| crystal | space group | theory | result |
|---|---|---|---|
| Ba2AgF8 | Immm | DFT-r2SCAN | calculated minimum direct band gap 1.48 eV |
| LiMg2RuH7 | #194 | DFT-r2SCAN | calculated minimum direct band gap 3.53 eV |
| BaSnTeO6 | #149 | DFT-r2SCAN | calculated minimum direct band gap 3.59 eV; bandgap calculated with spin–orbit coupling (SOC) 3.51 eV |
| Aurivillius-phase CaBi2Ta2O9 | #36 | DFT-r2SCAN | calculated minimum direct band gap 3.46 eV; bandgap calculated with spin–orbit coupling (SOC) 3.30 eV |
| suzukiite (BaVSi2O7) | - | r2SCAN+U | calculated minimum direct band gap 2.82 eV |
| elpasolite Rb2NaAlF6 | - | DFT-r2SCAN | calculated minimum direct band gap 8.15 eV |
| Cs2ZrSe3 | #63 | r2SCAN+rVV10 | calculated minimum direct band gap 1.67 eV |
| Ba3Bi2O8 | R-3m | DFT-r2SCAN | calculated minimum direct band gap 1.90 eV; bandgap calculated with spin–orbit coupling (SOC) 1.92 eV |